Simulation summary

Compound	Space group	Method	Result
Pb₂HgSr₄	#166	PET-MAD-S 1.6 (machine-learned potential)	modulus of rigidity (Hill average) 20.36 GPa; E_Hill 48.83 GPa; c11 54.14 GPa; c12 13.16 GPa; c13 14.03 GPa; c33 53.07 GPa
Ga₄CuAu₃Sr₂	#21	DFT-PBEsol	mean density of states in a window of roughly ±0.4 eV centred on EF 0.459 states/eV per atom